First-principles data

* Sc3Al2N5 (100) surface [No. 12], 17.6 Å film: PBEsol γ_surf 3.08 J/m^2
* NaCr2S4 (110) surface [No. 10], 11.9 Å film: PET-OMat-S (machine-learned potential) γ_surf 0.36 J/m^2
* CoFe (110) surface [No. 221], 11.9 Å film: LDA (remark: doubtful: it includes the strain energy of another functional's geometry) γ_surf 3.10 J/m^2
* CdZn4SSe4 (100) surface [No. 44], 6.0 Å film: RPBE (remark: doubtful: it includes the strain energy of another functional's geometry) γ_surf 0.31 J/m^2
* Mo3CP2 [R32], (10-10) surface, 9.4 Å film: r2SCAN (remark: doubtful: it includes the strain energy of another functional's geometry) γ_surf 2.36 J/m^2
* layered LiMoO2 (11-20) surface [No. 166], 8.3 Å film: PET-MAD-S 1.6 (machine-learned potential) γ_surf 1.51 J/m^2
* δ′-NbN [P63/mmc], (10-10) surface, 10.3 Å film: WC (remark: doubtful: it includes the strain energy of another functional's geometry) γ_surf 2.57 J/m^2
* HfTiSi2 (010) surface [No. 11], 5.6 Å film: PET-OMAD-S (machine-learned potential) γ_surf 2.04 J/m^2
* InGaAlAs3 (11-20) surface [No. 156], 8.2 Å film: PBE+D3(BJ) (remark: doubtful: it includes the strain energy of another functional's geometry) γ_surf 0.74 J/m^2
* PtNiSi2 (010) surface [No. 31], 10.8 Å film: PET-OMat-S (machine-learned potential) γ_surf 1.59 J/m^2
* Cd2As3I (001) surface [No. 15], 11.7 Å film: MACE-MPA-0 (machine-learned potential) γ_surf 0.41 J/m^2
* WPtNi (100) surface [No. 44], 4.1 Å film: MACE-MPA-0 (machine-learned potential) γ_surf 2.67 J/m^2